Crystal & Symmetry & Case & Functional & Result \\
\hline
ordered W0.5Mo0.5S2 & - & sheet, -1% biaxial strain in its plane & GFN1-xTB (tight binding) & strain energy 2.342 meV per atom; mean in-plane 2D stress (positive = tensile) -1.276 N/m \\
ZrTiN2 & P4/mmm & -1.5% uniaxial strain along [001], other dimensions held & MACE-MPA-0 (machine-learned potential) & strain energy 3.952 meV per atom; uniaxial tensile stress (negative in compression) -7.842 GPa \\